Simulation summary

Compound & System & Theory & Remark & Electron–dopant coupling strength (RMS matrix element × cell volume, Δk = 0.38 Å⁻¹, 0.18 eV from the CB edge) [eV Å³] \\
\hline
crystalline Si3Ge (P-4m2) with 2.5×10²⁰ cm⁻³ of As impurities at 2.08% Ge-site occupancy & ordered alloy, periodic array of neutral dopants, at the undoped r2SCAN lattice, no spin-orbit coupling & LAK on r²SCAN geometries & not checked against measurements & 81 \\